Computed values

HSE06 predicts that CaLiSn in I4/mmm (on the lattice of CaLiBi) has a lowest zone-centre optic mode frequency (negative when imaginary) of 68.99 cm⁻¹.

WC predicts that CsN3 in R-3m has a lowest zone-centre optic mode frequency (negative when imaginary) of 102.0 cm⁻¹.

r2SCAN predicts that AuCl2Cs4H in P2/m (+0.5% uniaxial deformation along [010]) has a lowest zone-centre optic mode frequency (negative when imaginary) of 23.01 cm⁻¹.

HSE06 gives Pd2Si4TiV in P4/mmm a lowest zone-centre optic mode frequency (negative when imaginary) of 59.76 cm⁻¹.

LDA gives ordered SrSe0.25Te0.75 in Cmmm a lowest zone-centre optic mode frequency (negative when imaginary) of 51.39 cm⁻¹, a direction-averaged optical dielectric constant of 6.286 and a long-wavelength index of refraction (isotropic average) of 2.507.

HISS gives SrScAu2Ga2 in P-3m1 a lowest zone-centre optic mode frequency (negative when imaginary) of 63.55 cm⁻¹.

HSE06+D3(BJ) gives ordered GaSe0.75S0.25 in P6_3mc (+2.4% isotropic strain within the (0001) plane) a lowest zone-centre optic mode frequency (negative when imaginary) of 15.36 cm⁻¹.

PET-MAD-S 1.6 (machine-learned potential) gives Ag2Ru4TaW in C2/m a lowest zone-centre optic mode frequency (negative when imaginary) of -62.26 cm⁻¹.